Calculated properties

corundum (Al2O3), La_Al–Zr_Al center, charge +2, spin 1/2, about C1 symmetry, nucleus: Al with 6 O at 1.77 to 2.24 Å, 2.24 Å from the atom with the most spin by DD-PBE0 on HSE06 geometries (remark: the isotropic part lacks core polarization) => ²⁷Al isotropic hyperfine coupling constant -22.2 MHz, axial part b of the aluminum-27 hyperfine interaction (A∥ = A_iso + 2b) 0.38 MHz